DFT results

Task: estimate the PBE result for cubic ScNaSn (F-43m).
Answer: ρ 3.969 g/cm³, average nearest-neighbor distance 2.938 Å, a 6.785 Å and Na-site bond length averaged over the 8 nearest neighbours 2.938 Å

Task: estimate the rev-vdW-DF2 result for monoclinic ZrSe3 (P21/m) (-0.75% strain applied along the [100] axis).
Answer: DOS within ~0.2 eV of EF 0.094 states/eV per atom, E(ε) − E(0) 0.505 meV atom⁻¹ and uniaxial stress σ (positive in tension) -0.747 GPa

Task: estimate the LDA result for cubic Li2AgIn (F-43m).
Answer: formation energy per atom -0.36 eV/atom

Task: estimate the MACE-MPA-0 (machine-learned potential) result for Pt2MgCoO4 (P2/m) (remark: without LO-TO splitting).
Answer: top zone-centre optical mode 491 cm⁻¹